| compound | space group | theory | volume [Å³ per atom] |
|---|---|---|---|
| In3Ga3P4Sb2 | P3m1 | GAM | 27.1 |